Simulation summary

Formula & Symmetry & System & Theory & E_surf [J m⁻²] \\
\hline
Ni2GeSi & P21 & (100) surface, 9.1 Å film & r²SCAN & 0.6 \\
B1 PbS & - & (110) surface plane, d_slab = 8.3 Å & PET-OMAD-S (machine-learned potential) & 0.3 \\